First-principles data

r²SCAN gives Ca₂Pt₄GaSi₃ (space group P-4m2) a formation energy of -1.01 eV atom⁻¹.

r2SCAN+rVV10 gives Tl₂BiAuCl₆ (space group P1) a formation energy of -1.03 eV atom⁻¹.

r²SCAN gives TaNb₃In (space group C2/m) a formation energy of -0.01 eV atom⁻¹.

r²SCAN gives Rh₂Zn₁₃ (space group P-1) a formation energy of -0.20 eV atom⁻¹.

r²SCAN gives Rh3Ge2 (space group P-3m1) a formation energy of -0.52 eV atom⁻¹.

r²SCAN gives Au4SiBi (space group Cmcm) a formation energy of 0.06 eV atom⁻¹.

r2SCAN+rVV10 gives ordered LaTe₀.₅Se₀.₁₂₅S₀.₃₇₅ (space group R-3m) a formation energy of -2.13 eV atom⁻¹.

r²SCAN gives LiPd2Al4 (space group R-3m) a formation energy of -0.67 eV atom⁻¹.